DFT results

* unsupported (111) nanosheet comprising 4 cationic layers of c-ZrO2 (Fm-3m), symmetry-restricted, without adsorbates: r²SCAN+rVV10 (remark: not checked against measurements; keeps its phase only while its symmetry is held) longitudinal surface stress along the 7.18 Å edge of the surface cell (negative if compressive) 5.56 N/m, surface stress σ_s perpendicular to the 7.18 Å cell vector (negative if compressive) 5.55 N/m, magnitude of the surface stress f_xy (x along the 7.18 Å cell edge) 0.00 N/m
* free-standing (111) slab of nonpolar orthorhombic (Pbcn) Hf0.5Zr0.5O2 with 5 cation layers, cations ordered in alternating Hf and Zr planes, 4 H2O added to each face of the 48 Å² surface cell, Miller indices for a 4.9 × 5.7 × 5.2 Å cell: r²SCAN+rVV10 (remark: not checked against measurements) longitudinal surface stress along the 7.18 Å edge of the surface cell (negative if compressive) 0.28 N/m, surface stress σ_s perpendicular to the 7.18 Å cell vector (negative if compressive) 0.22 N/m, magnitude of the surface stress f_xy (x along the 7.18 Å cell edge) 0.02 N/m